{"compound": "Ba3Sc4O9", "space_group": "R-3m", "system": "Sm atom occupying a Sc lattice site, crystallographic site 6c, frac. coords. [0, 0, 0.16]", "method": "r2SCAN with HSE06 band edges", "remark": "further charges may be stable; 4f levels left out", "trap level Et − Ev (1−/0) [eV]": 4.49, "trap depth Ec − Et (1−/0) [eV]": 0.46}
{"compound": "LaY2Ni9", "space_group": "R-3m", "system": "(10-11) surface, ending in half a plane of La over Ni", "method": "DFT (r2SCAN)", "outward shift δz of outer La atoms with respect to mid-slab [angstrom]": -0.20}
{"compound": "Ga₂TeSe₄", "space_group": "I4/m", "system": "chlorine replacing selenium (Cl(Se))", "method": "DD-RSH-CAM", "trap level Et − Ev (1−/1+) [eV]": 1.52, "trap depth Ec − Et (1−/1+) [eV]": 0.78}
{"compound": "Ba₄SeS₃", "space_group": "Cmmm", "system": "antisite sulfur on the selenium sublattice (S(Se))", "method": "r2SCAN+rVV10 with HSE06 band edges", "remark": "Its formation energy is below zero at every Fermi level, so either the crystal takes up this defect in bulk, or a competing phase that would limit it isn't listed", "unpaired-electron count n_unp at a net charge of +1": 1, "unpaired-electron count n_unp at a net charge of 0": 0.00}
{"compound": "Ba₃GdInS₆ (10-11)", "space_group": "R-3c", "system": "terminated by a half-occupied layer of In over S, from the bulk band edges", "method": "hybrid DFT (HSE06)", "EA [eV]": 2.8}
{"compound": "Y2SiO5", "space_group": "P21/c", "system": "Cl on O's site, site 4e at 0.11 0.12 0.94", "method": "r2SCAN with HSE06 band edges", "remark": "further charges may be stable", "trap level Et − Ev (0/1+) [eV]": 5.52, "trap depth Ec − Et (0/1+) [eV]": 1.00}
{"compound": "normal spinel magnesium aluminium oxide", "system": "aluminum vacancy (V(Al))", "method": "r2SCAN with HSE06 band edges", "zero-phonon transition energy for electron capture by the q = -2 defect [eV]": 3.50, "structural relaxation energy after a defect of charge -2 captures an electron [eV]": 1.28, "average vibrational quantum for electron capture by a centre of charge -2 [meV]": 74, "lower bound on the HR factor for electron capture at charge -2": 17.2, "classical nonradiative multiphonon (NMP) barrier for electron capture in charge state -2 [eV]": 0.97, "PL peak position for radiative electron capture by the -2 charge state [eV]": 2.22}
{"compound": "cubic cesium tribromogermanate (111)", "system": "terminated by a half-occupied layer of Ge over CsBr₃, from the bulk band edges", "method": "hybrid DFT (HSE06)", "EA [eV]": 3.3}